| Crystal | Space group | Case | Method | Remark | ⁹¹Zr isotropic hyperfine coupling constant [MHz] |
|---|---|---|---|---|---|
| monoclinic zirconium(IV) oxide | P21/c | substitutional Cu on the Zr site (CuZr), charge -2, spin 1/2, about C1 symmetry, nucleus: Zr with 7 O at 2.01 to 2.31 Å, 3.6 Å from the atom with the most spin | DD-PBE0 on HSE06 geometries | hardly checked against measurements for such a metal; the isotropic part is numerically unsure by about 3 MHz; the isotropic part lacks core polarization | -6.09 |